Computed values

With HSE06, we obtain for Zn_Ga in α-Ga2O3 a ZPL position for electron capture by a center of charge 0 of 3.84 eV, a lattice relaxation energy for electron capture by the 0 charge state of 0.72 eV, a ⟨ħω⟩ (e⁻ capture, initial q = 0) of 63 meV, a Huang–Rhys factor S (lower bound, electron capture, q = 0) of 11.4, a configuration-coordinate crossing-point barrier for electron capture by the 0 charge state of 3.39 eV and an emission peak energy for radiative electron capture in charge state 0 of 3.12 eV.

Calculations on the (010) face of Sc2Te3 (Immm) (Sc2Te3-terminated, with Sc2Te3 beneath, from the bulk band edges) with r²SCAN+rVV10 yield an electron affinity of 4.5 eV.

Calculations on Ca_i in perovskite CsCaF3 with r²SCAN with HSE06 band edges yield a charge-state transition level (2+/+) referenced to the VBM of 7.72 eV and a charge-state transition level (2+/+) under the CBM of 1.52 eV.

Calculations on the (210) surface of In3AlP4 (P-43m) (ending in P over InAl, from the bulk band edges) with HSE06 yield an electron affinity of 3.4 eV.

With r²SCAN, we obtain for the (111) face of type-II clathrate Ge (terminated by 6 Ge, with 3 Ge beneath, from the bulk band edges) an ionization energy of 5.3 eV. Experiment gives Ge (phase not stated) an ionisation energy of 4.8 eV (single crystal, (111) face, cleaved surface, cube-law extrapolated threshold, photoelectric yield threshold).

Calculations on As vacancy in Cu6Hg3As4S12 (R3) (site 9b at 0.17 0.12 0.99, in the growth that favours it most) with r²SCAN with HSE06 band edges (remark: further charges may be stable) yield a defect formation enthalpy with the Fermi energy at midgap of 1.18 eV.

Calculations on the (101) face of TaSiAs (P4/nmm) (As-terminated, with Si beneath) with r²SCAN yield a work function Φ of 5.0 eV.

Calculations on Cr_Ga in zincblende GaAs with r²SCAN with HSE06 band edges yield a charge-state transition level (+/0) referenced to the VBM of 0.19 eV, a charge-state transition level (0/-) referenced to the VBM of 0.83 eV and a charge-state transition level (0/-) under the CBM of 0.52 eV. Experiment gives GaAs (F-43m) a defect level above the valence band of 0.4 eV (for Cr, donor, substitutional, absorption photoionization), a defect level above the valence band of 0.7 eV (for Cr, 300 K, acceptor) and a defect level below the conduction band of 0.8 eV (for Cr, deep acceptor, Hall effect and luminescence).

With r²SCAN with HSE06 band edges, we obtain for La_Ca in ekanite (Ca2ThSi8O20) (in the growth that favours it most) (remark: further charges may be stable) a defect formation enthalpy with the Fermi energy at midgap of -0.62 eV.

With r²SCAN, we obtain for the (100) face of FeTe2 (Pa-3) (Te-terminated, with Fe beneath) a sphere-integrated magnetic moment of the topmost iron atoms of 3.18 μ_B.

Calculations on K_Ba in BaHfN2 (P4/nmm) (in the growth that favours it most) with r²SCAN with HSE06 band edges yield an E_form at the VBM (q = 0) of 2.11 eV and an E_form at the VBM (q = -1) of 2.13 eV.

With HSE06, we obtain for Ga on Zr's site next to interstitial F in monoclinic ZrO2 (P21/c) (remark: the host may rearrange around F_i(0); F_i can rearrange into a lower defect) a complex binding energy (energy released on pairing) for Ga_Zr⁰ + F_i⁰ ⇌ (Ga_Zr-F_i)⁰ of 2.23 eV.

Calculations on the (10-11) face of Ca3Mg2Cu2Sb4 (P-3m1) (Cu-terminated, with Sb, Ca, Mg and Sb beneath) with r²SCAN+rVV10 yield an azimuthally averaged tensile surface stress of 0.1 N/m.

Calculations on N_O in NaTa3O8 (Ibam) (site 16k at 0.19 0.36 0.3) with HSE06 (remark: further charges may be stable) yield a charge-state transition level (3+/-) referenced to the VBM of 1.92 eV and a charge-state transition level (3+/-) under the CBM of 2.32 eV.

With r²SCAN+rVV10, we obtain for the (10-1) face of Sr6Bi2AsP (P21/c) (terminated by 2 Sr, with Sr beneath) an outward shift δz of outer Sr atoms with respect to mid-slab of -0.37 Å.

With r²SCAN, we obtain for the (10-12) face of LaYPd2As2 (P-3m1) (As-terminated, with Pd beneath) a surface energy σ of 1.0 J m⁻².

With r²SCAN, we obtain for the (116) surface of Sr3Cd8Ge4 (I4/mmm) (ending in CdGe2 over Sr3Cd6) a surface energy σ of 0.7 J m⁻².

Calculations on Cl on O's site in C4H12CaO10 (P-1) (site 2i at 0.3 0.14 0.4) with HSE06 yield a charge-state transition level (+/-) referenced to the VBM of 3.39 eV and a charge-state transition level (+/-) under the CBM of 2.75 eV.

Calculations on Ce on Ag's site in Ag2Al2Se3S (C2) with r²SCAN with HSE06 band edges yield a no-phonon line energy for hole trapping by the defect in charge state +1 of 1.72 eV, a Franck–Condon shift for hole capture at charge +1 of 0.20 eV, an average phonon energy for hole capture in charge state +1 of 35 meV, a lower bound to the Huang-Rhys S factor for hole capture at a centre in charge state +1 of 5.8, a classical barrier for nonradiative hole capture in charge state +1 of 2.90 eV and a vertical emission energy for radiative hole capture by the +1 state of 1.52 eV.

With r²SCAN, we obtain for the (110) face of Mo5As4 (I4/m) (As-terminated, with Mo beneath) an azimuthally averaged tensile surface stress of 0.5 N/m.

With r²SCAN, we obtain for the (101) face of Sc6Ga2CO (P4/mmm) (Sc2O-terminated, with ScGa beneath) a work function Φ of 2.5 eV.

Calculations on Ti migration by the interstitial mechanism in InGaZnO4 (P2/m) (ordered crystalline, charge +4) with r²SCAN (remark: In r2SCAN a form with the displaced host atom further from the guest, or the host further rearranged, lies up to 0.9 eV below the lowest compact form) yield a migration energy (E_m) parallel to [0 1 0] of 1.70 eV, an upper limit of the migration energy within the (0 0 1) plane of 2.40 eV and an upper bound on the 3D migration barrier of 2.80 eV.

Calculations on the (010) surface of Ca2SbF (Cmce) (ending in F over Ca) with r²SCAN+rVV10 yield an azimuthally averaged tensile surface stress of 0.0 N/m.

Calculations on the (10-10) face of Tb6FeBi2 (P-62m) (Tb-terminated, with Bi and Tb beneath) with r²SCAN+rVV10 yield an azimuthally averaged tensile surface stress of -0.1 N/m.

With r²SCAN, we obtain for the (100) surface of Tm3Ni6Al2 (Im-3m) (ending in 4 Ni over Tm and, on the other side, ending in Tm4Ni4 over 4 Ni) a γ_avg of 1.81 J m⁻² and an average isotropic surface stress (positive = tensile) of 0.9 N/m.

Calculations on a randomly substituted solid solution of InDyO3 (Ia-3) with r²SCAN yield an average indium–oxygen nearest-neighbour (NN) separation of 2.21 Å and an average dysprosium–oxygen nearest-neighbour (NN) separation of 2.27 Å.

With r²SCAN, we obtain for the (11-1) face of K2CuP4O12 (Cc) (O-terminated, with O and KCu beneath and, on the other side, O-terminated, with O and K beneath) a γ_avg of 0.38 J m⁻² and an average isotropic surface stress (positive = tensile) of 0.2 N/m.

With r²SCAN with HSE06 band edges, we obtain for N on Al's site in YAl3N4 (Cm) (site 2a at 0.75 0 0.41) (remark: further charges may be stable) a charge-state transition level (2-/3-) referenced to the VBM of 2.84 eV and a charge-state transition level (2-/3-) under the CBM of 0.87 eV.

With HSE06, we obtain for the (10-11) face of SnGeTe2 (R-3m) (terminated by a half layer of Sn, with Te beneath, from the bulk band edges) an electron affinity of 3.8 eV.

Calculations on the (221) face of cubic SrRuO3 (Pm-3m) (terminated by a half layer of RuO2, with SrO beneath) with r²SCAN yield a sphere-integrated magnetic moment of the topmost ruthenium atoms of 0.43 μ_B.

With r²SCAN+rVV10 with HSE06 band edges, we obtain for Nd_Cd in CdZn3Se4 (P-4m2) (in the growth that favours it most) an E_form at the VBM (q = +1) of 0.19 eV and an E_form at the VBM (q = 0) of 2.27 eV.

With r²SCAN, we obtain for the (111) face of Ca3AlO (Pm-3m) (Ca3Al-terminated, with O beneath and, on the other side, O-terminated, with Ca3Al beneath) a γ_avg of 1.08 J m⁻² and an average isotropic surface stress (positive = tensile) of -0.6 N/m.